## wet-etch step in which aqueous F⁻ breaks the Si-N bond of the SiCN cluster model Si(OH)3-NHSi(CH3)3, 3 additional explicit water molecules, 1 M etchant, associative mechanism
LC-ωPBE-D3(BJ)/SMD//B3LYP-D4 results
remark: this method missed its lab check
relative Gibbs energy of TS4 (Si-N bond breaking, 25 °C, separated reactants set to zero): 49.3 kJ/mol
Gibbs free energy of the product complex relative to the separated reactants at 25 °C: 8.9 kJ/mol

## Si–O bond hydrolysis of SiF3-OH in water, +3 explicit H2O, pure H2O, associative
ωB97M-V/SMD//B3LYP-D4 results
remark: this method missed its lab check
relative Gibbs energy of TS4 (Si-O bond breaking, 25 °C, separated reactants set to zero): 20.4 kJ/mol
Gibbs free energy of the product complex relative to the separated reactants at 25 °C: 7.7 kJ/mol

## Ge–Si oxidation by H2O2(aq) in SiGe modeled as the Ge(OH)3-SiH3 cluster, stepwise oxidative pathway, 1 M etchant, 3 added explicit waters
LC-ωPBE-D3(BJ)/SMD//B3LYP-D4 results
remark: this method missed its lab check; in ωB97M-V/SMD it lies below a neighboring minimum, so is no barrier from that side
relative Gibbs free energy of transition state 4 at 25 °C (Si–O bond cleavage and H transfer, separated reactants = 0): 48.7 kJ/mol

## HF2⁻-induced splitting of the Si–N bond of the water-solvated silicon nitride cluster SiF3-NH2, 3 additional explicit water molecules, 1 M etchant, associative mechanism
r²SCAN-D4/SMD//B3LYP-D4 results
remark: this method missed its lab check
relative Gibbs free energy of transition state 4 at 25 °C (Si–N bond cleavage and H transfer, separated reactants = 0): -37.6 kJ/mol
Gibbs free energy of the product complex relative to the separated reactants at 25 °C: -108.5 kJ/mol

## aqueous-phase OH⁻ attack cleaving the Ge–N linkage of the Ge(OH)3-NHGe(OH)3 cluster representing an oxidized germanium nitride surface, 3 additional explicit water molecules, 1 M etchant, associative mechanism
PBE0-D3(BJ)/SMD//B3LYP-D4 results
remark: this method missed its lab check; in ωB97M-V/SMD it lies below a neighboring minimum, so is no barrier from that side
relative Gibbs energy of TS4 (Ge-N bond breaking, 25 °C, separated reactants set to zero): -4.0 kJ/mol

## the aqueous cleavage of the Si-N bond of Si(NH2)2F-NHSiH3 (a cluster model of silicon nitride) by two HF, 3 further explicit waters, etchant at 1 mol/L, its parts already together, associative path
PBE0-D3(BJ)/SMD//B3LYP-D4 results
remark: this method missed its lab check
ΔG(isolated reactants → TS4 with 2 H transfers) at 25 °C: -65.0 kJ/mol
Gibbs free energy of the fourth intermediate (adduct) relative to the separated reactants at 25 °C: -75.4 kJ/mol
free-energy difference at 25 °C (fifth transition state, with Si–N cleavage, minus separated reactants): -52.8 kJ/mol
Gibbs free energy of the product complex relative to the separated reactants at 25 °C: -134.5 kJ/mol

## aqueous-phase silicon–oxygen bond scission by HF with H3O⁺ participation in silicon oxynitride modeled as the Si(NH2)2(OH)-OSiH3 cluster, 3 extra explicit H2O, [preassociated etchant] = 1 M, associative mechanism
PBE0-D3(BJ)/SMD//B3LYP-D4 results
remark: this method missed its lab check; in ωB97M-V/SMD it lies below a neighboring minimum, so is no barrier from that side
ΔG(isolated reactants → TS4 with 2 H transfers) at 25 °C: -78.7 kJ/mol
Gibbs free energy of TS5 (H transfer) relative to the separated reactants at 25 °C: -78.7 kJ/mol

## Si-N hydrolysis in Si(NH2)2F-NHSiH3 (SiN cluster model, aqueous, ethylenediamine-assisted), 3 additional explicit water molecules, 1 M etchant, associative mechanism
ωB97M-V/SMD//B3LYP-D4 results
remark: this method missed its lab check; in ωB97M-V/SMD it lies below a neighboring minimum, so is no barrier from that side
relative Gibbs energy of TS4 (Si-N bond breaking, 25 °C, separated reactants set to zero): 15.3 kJ/mol